formula, symmetry, method, resistivity times mean free path along worst axis [×10⁻¹⁶ Ω m²]
Hf6FePt2, #38, r2SCAN meta-GGA, 39.6
Sc4RhCu2Zn, #166, r2SCAN meta-GGA, 13.7
Nb5Ga2Al, #140, r2SCAN meta-GGA, 20.9
Pd2PtSn4, #166, r2SCAN meta-GGA, 22.5